Ac3NpO6Cl3 (P6_3/m)
functional: r2SCAN shifted to the HSE06 gap
photon energy hν at the 1 per micron onset of direct absorption: 3.31 eV
calculated energy difference ΔE (absorption onset minus band gap): 0.06 eV
photon energy hν at the 10 per micron onset of direct absorption: 4.71 eV
direct optical absorption coefficient α at λ = 589 nm: 0.00 per μm
theoretical maximum power conversion efficiency of a 0.5 μm thick solar cell from direct absorption: 1.2 %

NH4B11O16(OH)2 (C2/c)
functional: r2SCAN+rVV10 shifted to the HSE06 gap
photon energy hν at the 1 per micron onset of direct absorption: 8.27 eV
calculated energy difference ΔE (absorption onset minus band gap): 0.60 eV
photon energy hν at the 10 per micron onset of direct absorption: 8.58 eV
direct optical absorption coefficient α at λ = 589 nm: 0.00 per μm
theoretical maximum power conversion efficiency of a 0.5 μm thick solar cell from direct absorption: 0.0 %

C16H32CuN14O6 (P-1)
functional: r2SCAN+rVV10 shifted to the HSE06 gap
photon energy hν at the 1 per micron onset of direct absorption: 4.87 eV
calculated energy difference ΔE (absorption onset minus band gap): 0.80 eV
photon energy hν at the 10 per micron onset of direct absorption: 5.58 eV
direct optical absorption coefficient α at λ = 589 nm: 0.00 per μm
theoretical maximum power conversion efficiency of a 0.5 μm thick solar cell from direct absorption: 0.0 %

K3TbCl6 (P2_1/c)
functional: r2SCAN+rVV10 shifted to the HSE06 gap
remark: 4f levels left out
photon energy hν at the 1 per micron onset of direct absorption: 6.96 eV
calculated energy difference ΔE (absorption onset minus band gap): 0.02 eV
photon energy hν at the 10 per micron onset of direct absorption: 7.07 eV
direct optical absorption coefficient α at λ = 589 nm: 0.00 per μm
theoretical maximum power conversion efficiency of a 0.5 μm thick solar cell from direct absorption: 0.0 %

Zn3BeSe4 (I-42m)
functional: r2SCAN shifted to the HSE06 gap
photon energy hν at the 1 per micron onset of direct absorption: 3.02 eV
calculated energy difference ΔE (absorption onset minus band gap): 0.04 eV
photon energy hν at the 10 per micron onset of direct absorption: 4.10 eV
direct optical absorption coefficient α at λ = 589 nm: 0.00 per μm
theoretical maximum power conversion efficiency of a 0.5 μm thick solar cell from direct absorption: 4.2 %

Sb2(SO4)3 (P2_1/c)
functional: r2SCAN shifted to the HSE06 gap
photon energy hν at the 1 per micron onset of direct absorption: 5.66 eV
calculated energy difference ΔE (absorption onset minus band gap): 0.08 eV
photon energy hν at the 10 per micron onset of direct absorption: 5.87 eV
direct optical absorption coefficient α at λ = 589 nm: 0.00 per μm
theoretical maximum power conversion efficiency of a 0.5 μm thick solar cell from direct absorption: 0.0 %

Pt(NH3)4Cl2·4NH3 (P2_1/c)
functional: r2SCAN+rVV10 shifted to the HSE06 gap
photon energy hν at the 1 per micron onset of direct absorption: 5.88 eV
calculated energy difference ΔE (absorption onset minus band gap): 0.41 eV
photon energy hν at the 10 per micron onset of direct absorption: 6.58 eV
direct optical absorption coefficient α at λ = 589 nm: 0.00 per μm
theoretical maximum power conversion efficiency of a 0.5 μm thick solar cell from direct absorption: 0.0 %

RbTl2Sn2Cl7 (Imm2)
functional: r2SCAN+rVV10 shifted to the HSE06 gap
photon energy hν at the 1 per micron onset of direct absorption: 2.89 eV
calculated energy difference ΔE (absorption onset minus band gap): 0.03 eV
photon energy hν at the 10 per micron onset of direct absorption: 3.13 eV
direct optical absorption coefficient α at λ = 589 nm: 0.00 per μm
theoretical maximum power conversion efficiency of a 0.5 μm thick solar cell from direct absorption: 5.8 %

Li2AgPuCl6 (R3)
functional: r2SCAN shifted to the HSE06 gap
photon energy hν at the 1 per micron onset of direct absorption: 4.55 eV
calculated energy difference ΔE (absorption onset minus band gap): 0.92 eV
photon energy hν at the 10 per micron onset of direct absorption: 6.20 eV
direct optical absorption coefficient α at λ = 589 nm: 0.00 per μm
theoretical maximum power conversion efficiency of a 0.5 μm thick solar cell from direct absorption: 0.2 %

Cs4Hg3F10 (I4/mmm)
functional: r2SCAN shifted to the HSE06 gap
photon energy hν at the 1 per micron onset of direct absorption: 4.70 eV
calculated energy difference ΔE (absorption onset minus band gap): 1.89 eV
photon energy hν at the 10 per micron onset of direct absorption: 5.24 eV
direct optical absorption coefficient α at λ = 589 nm: 0.00 per μm
theoretical maximum power conversion efficiency of a 0.5 μm thick solar cell from direct absorption: 0.0 %

Ba3Ga(BO3)3 (R-3)
functional: r2SCAN shifted to the HSE06 gap
photon energy hν at the 1 per micron onset of direct absorption: 6.45 eV
calculated energy difference ΔE (absorption onset minus band gap): 0.56 eV
photon energy hν at the 10 per micron onset of direct absorption: 6.71 eV
direct optical absorption coefficient α at λ = 589 nm: 0.00 per μm
theoretical maximum power conversion efficiency of a 0.5 μm thick solar cell from direct absorption: 0.0 %

Sr2Ni(SeO3)2Cl2 (P2_1/c)
functional: r2SCAN+U shifted to the HSE06 gap
photon energy hν at the 1 per micron onset of direct absorption: 5.25 eV
calculated energy difference ΔE (absorption onset minus band gap): 0.25 eV
photon energy hν at the 10 per micron onset of direct absorption: 6.16 eV
direct optical absorption coefficient α at λ = 589 nm: 0.00 per μm
theoretical maximum power conversion efficiency of a 0.5 μm thick solar cell from direct absorption: 0.0 %

GdGaF6 (R-3)
functional: r2SCAN shifted to the HSE06 gap
photon energy hν at the 1 per micron onset of direct absorption: 9.20 eV
calculated energy difference ΔE (absorption onset minus band gap): 0.25 eV
photon energy hν at the 10 per micron onset of direct absorption: 10.29 eV
direct optical absorption coefficient α at λ = 589 nm: 0.00 per μm
theoretical maximum power conversion efficiency of a 0.5 μm thick solar cell from direct absorption: 0.0 %

KCdZn2(BO3)2F (P-31c)
functional: r2SCAN shifted to the HSE06 gap
photon energy hν at the 1 per micron onset of direct absorption: 5.31 eV
calculated energy difference ΔE (absorption onset minus band gap): 0.68 eV
photon energy hν at the 10 per micron onset of direct absorption: 6.35 eV
direct optical absorption coefficient α at λ = 589 nm: 0.00 per μm
theoretical maximum power conversion efficiency of a 0.5 μm thick solar cell from direct absorption: 0.0 %

CaY2F8 (C2/m)
functional: r2SCAN shifted to the HSE06 gap
photon energy hν at the 1 per micron onset of direct absorption: 9.46 eV
calculated energy difference ΔE (absorption onset minus band gap): 0.11 eV
photon energy hν at the 10 per micron onset of direct absorption: 10.39 eV
direct optical absorption coefficient α at λ = 589 nm: 0.00 per μm
theoretical maximum power conversion efficiency of a 0.5 μm thick solar cell from direct absorption: 0.0 %

CuHF3 (P2_1/c)
functional: r2SCAN shifted to the HSE06 gap
photon energy hν at the 1 per micron onset of direct absorption: 5.09 eV
calculated energy difference ΔE (absorption onset minus band gap): 0.02 eV
photon energy hν at the 10 per micron onset of direct absorption: 5.15 eV
direct optical absorption coefficient α at λ = 589 nm: 0.00 per μm
theoretical maximum power conversion efficiency of a 0.5 μm thick solar cell from direct absorption: 0.0 %

LiInMo2O8 (C2/c)
functional: r2SCAN shifted to the HSE06 gap
photon energy hν at the 1 per micron onset of direct absorption: 4.41 eV
calculated energy difference ΔE (absorption onset minus band gap): 0.11 eV
photon energy hν at the 10 per micron onset of direct absorption: 4.57 eV
direct optical absorption coefficient α at λ = 589 nm: 0.00 per μm
theoretical maximum power conversion efficiency of a 0.5 μm thick solar cell from direct absorption: 0.0 %

CoPO4 (Pnma)
functional: r2SCAN+U shifted to the HSE06 gap
photon energy hν at the 1 per micron onset of direct absorption: 3.00 eV
calculated energy difference ΔE (absorption onset minus band gap): 0.08 eV
photon energy hν at the 10 per micron onset of direct absorption: 3.12 eV
direct optical absorption coefficient α at λ = 589 nm: 0.00 per μm
theoretical maximum power conversion efficiency of a 0.5 μm thick solar cell from direct absorption: 4.7 %

K2IF5 (P-1)
functional: r2SCAN shifted to the HSE06 gap
photon energy hν at the 1 per micron onset of direct absorption: 4.74 eV
calculated energy difference ΔE (absorption onset minus band gap): 0.22 eV
photon energy hν at the 10 per micron onset of direct absorption: 4.82 eV
direct optical absorption coefficient α at λ = 589 nm: 0.00 per μm
theoretical maximum power conversion efficiency of a 0.5 μm thick solar cell from direct absorption: 0.0 %

huangite CaAl6(SO4)4(OH)12
functional: r2SCAN+rVV10 shifted to the HSE06 gap
photon energy hν at the 1 per micron onset of direct absorption: 8.57 eV
calculated energy difference ΔE (absorption onset minus band gap): 0.62 eV
photon energy hν at the 10 per micron onset of direct absorption: 9.59 eV
direct optical absorption coefficient α at λ = 589 nm: 0.00 per μm
theoretical maximum power conversion efficiency of a 0.5 μm thick solar cell from direct absorption: 0.0 %

RbAsSeO6 (P312)
functional: r2SCAN shifted to the HSE06 gap
photon energy hν at the 1 per micron onset of direct absorption: 5.19 eV
calculated energy difference ΔE (absorption onset minus band gap): 0.39 eV
photon energy hν at the 10 per micron onset of direct absorption: 5.58 eV
direct optical absorption coefficient α at λ = 589 nm: 0.00 per μm
theoretical maximum power conversion efficiency of a 0.5 μm thick solar cell from direct absorption: 0.0 %

PbBeF4 (I4_1/amd)
functional: r2SCAN shifted to the HSE06 gap + spin-orbit coupling
photon energy hν at the 1 per micron onset of direct absorption: 6.54 eV
calculated energy difference ΔE (absorption onset minus band gap): 0.14 eV
photon energy hν at the 10 per micron onset of direct absorption: 6.54 eV
direct optical absorption coefficient α at λ = 589 nm: 0.00 per μm
theoretical maximum power conversion efficiency of a 0.5 μm thick solar cell from direct absorption: 0.0 %

CsSrMnBr5 (C2/c)
functional: r2SCAN+U+rVV10 shifted to the HSE06 gap
photon energy hν at the 1 per micron onset of direct absorption: 5.12 eV
calculated energy difference ΔE (absorption onset minus band gap): 0.13 eV
photon energy hν at the 10 per micron onset of direct absorption: 5.90 eV
direct optical absorption coefficient α at λ = 589 nm: 0.00 per μm
theoretical maximum power conversion efficiency of a 0.5 μm thick solar cell from direct absorption: 0.0 %

Na2BeO2 (P2_1/c)
functional: r2SCAN shifted to the HSE06 gap
photon energy hν at the 1 per micron onset of direct absorption: 4.85 eV
calculated energy difference ΔE (absorption onset minus band gap): 0.37 eV
photon energy hν at the 10 per micron onset of direct absorption: 5.37 eV
direct optical absorption coefficient α at λ = 589 nm: 0.00 per μm
theoretical maximum power conversion efficiency of a 0.5 μm thick solar cell from direct absorption: 0.0 %